Computed values

O-covered OsAl(110) (CsCl structure type), 15.7 O atoms nm⁻², random deposition followed by annealing, configurational average (2 samples), supercell area A = 102 Å²
functional: r²SCAN
remark: the bare face reconstructs in this cell
d(Al–O), mean over bonds between added atoms and substrate: 1.77 Å
d(Os–O), mean over bonds between added atoms and substrate: 2.12 Å

oxygen adsorption system on fcc aluminum (111) with one adsorbed atom per cell, periodic surface cell of 111 Å²
functional: r²SCAN
d(Al–O), mean over bonds between added atoms and substrate: 1.84 Å

P21/m AuAl(010) with one adsorbed O atom per cell, 160 Å² surface cell, cell with β = 92°
functional: r²SCAN
d(Al–O), mean over bonds between added atoms and substrate: 1.74 Å

D513 Cu2Al3(11-20) with 16.2 O atoms per nm², deposited at random and annealed, configurational average (2 samples), supercell area A = 142 Å²
functional: r²SCAN
d(Al–O), mean over bonds between added atoms and substrate: 1.78 Å
d(Cu–O), mean over bonds between added atoms and substrate: 2.06 Å

CsCl-type NiAl(110) with an ordered adlayer of one O atom per primitive surface cell, 1×1 surface unit cell
functional: r²SCAN
remark: the layer's order was imposed
d(Al–O), mean over bonds between added atoms and substrate: 1.77 Å
d(Ni–O), mean over bonds between added atoms and substrate: 1.94 Å

Al-terminated C2/m CuAl(001) under a thin melt-quenched SiO2 layer, layer of 39 atoms per nm², mean of 2 samples, cut with its top layer 0.22 Å above the next (Al) layer, termination variant 1, 146 Å² surface cell, cell with β = 125°
functional: r²SCAN
remark: a learned potential made the layer; the bare face reconstructs in this cell
d(Al–O), mean over bonds between added atoms and substrate: 1.82 Å
d(Al–Si), mean over bonds between added atoms and substrate: 2.58 Å

D022 Al3Ti(112) with 8.2 O atoms per nm², deposited at random and annealed, configurational average (2 samples), supercell area A = 110 Å²
functional: r²SCAN
d(Al–O), mean over bonds between added atoms and substrate: 1.82 Å
d(Ti–O), mean over bonds between added atoms and substrate: 1.94 Å